{"compound": "CoPtZn2", "space_group": "Fm-3m", "method": "DFT (PBEsol)", "lattice parameter a [Å]": 5.877}
{"compound": "Li8IrO6", "space_group": "R-3", "method": "rev-vdW-DF2", "electronic DOS in a window of about ±0.4 eV centered on the Fermi energy [states/eV per atom]": 0.337, "spin polarization around the Fermi energy [%]": -41.65, "max. atomic spin moment ms [μB]": 0.630}
{"compound": "YScAgCu", "space_group": "F-43m", "method": "SevenNet-l3i5 (machine-learned potential)", "remark": "without LO-TO splitting", "highest phonon wavenumber at q = 0 (without LO–TO splitting) [cm^-1]": 181}
{"compound": "TaMo2Si6", "space_group": "C2/m", "system": "(110) facet, thickness t = 8.5 Å", "method": "DFT (r2SCAN)", "surface formation energy [J m-2]": 2.26}
{"compound": "InGa2AlAs4", "space_group": "Pmm2", "system": "iron incorporated on the gallium sublattice (site 1 of 2), sublattice concentration 1/8", "method": "HLE17", "total spin moment per cell [μB]": 4.991, "max. atomic spin moment ms [μB]": 3.478}
{"compound": "InGeI3", "space_group": "Cmcm", "system": "(110) facet, thickness t = 4.1 Å", "method": "hybrid DFT (HSE06)", "remark": "doubtful: the cell's symmetry or starting geometry may have kept it from a lower structure", "avg. NN distance rNN [Å]": 2.960, "shortest interatomic distance [Å]": 2.856}
{"compound": "Y2Pd2Cu3", "space_group": "C2/m", "method": "rev-vdW-DF2", "electronic DOS in a window of about ±0.2 eV centered on the Fermi energy [states/eV per atom]": 0.497}
{"compound": "GeSiC", "space_group": "P1", "system": "arsenic incorporated on the germanium sublattice (site 3 of 4), sublattice concentration 1/8", "method": "MS1", "electronic DOS in a window of about ±0.4 eV centered on the Fermi energy [states/eV per atom]": 0.161}
{"compound": "Ti4GaS8", "space_group": "F-43m", "system": "bromine incorporated on the sulfur sublattice (3-fold site), 3.12% Br doping", "method": "DFT (PBEsol)", "electronic DOS in a window of about ±0.4 eV centered on the Fermi energy [states/eV per atom]": 0.640}
{"compound": "Th2Pd2In", "space_group": "P4/mbm", "system": "(100) facet, thickness t = 3.9 Å", "method": "DFT (PBEsol)", "electronic DOS in a window of about ±0.2 eV centered on the Fermi energy [states/eV per atom]": 1.179}
{"compound": "HfGe", "space_group": "Fm-3m", "system": "(001) surface, 10.7 Å film", "method": "DFT (PBEsol)", "vacuum work function [eV]": 4.39}
{"compound": "LaAu2Ag2", "space_group": "I4/mmm", "system": "(101) facet, thickness t = 11.5 Å", "method": "DFT (r2SCAN)", "surface formation energy [J m-2]": 1.06}
{"compound": "KHg2AlS4", "space_group": "I222", "system": "(100) facet, thickness t = 12.8 Å", "method": "DFT (LDA)", "CBM depth below vacuum [eV]": 4.22}
{"compound": "RbHS", "space_group": "R3m", "system": "cesium incorporated on the rubidium sublattice, sublattice concentration 1/12", "method": "DFT (r2SCAN)", "substitution energy [eV]": 0.00}
{"compound": "Mg2CrCo3S8", "space_group": "R-3m", "system": "tin incorporated on the cobalt sublattice, sublattice concentration 1/6", "method": "DFT (PBEsol)", "remark": "not the ground state", "total spin moment per cell [μB]": 5, "max. atomic spin moment ms [μB]": 2.590}
{"compound": "Hg6ZnSe3Te4", "space_group": "Cm", "system": "neutral antisite selenium on the tellurium sublattice (site 2 of 4), vs. pure elements, 42 atoms/cell", "method": "DFT (r2SCAN)", "formation energy E_f [eV]": -0.16}